First-principles data

Formula; System; Theory; Remark; Transition level above valence band of 4H-SiC (-1/-2) [eV]; Transition level above valence band of 4H-SiC (-2/-3) [eV]
Si vacancy near the SiO2 interface on both polar faces of 4H-SiC (model 4); 1.3 Å from the SiO2/4H-SiC(000-1) interface (C face, interface 2), on the SiC side, site bonded to 4 C; HISS; "one site in one model; one charge is only metastable; the defect moves or rebonds away from this site; the same calculation in HSE06 missed its lab check"; 4.01; 4.27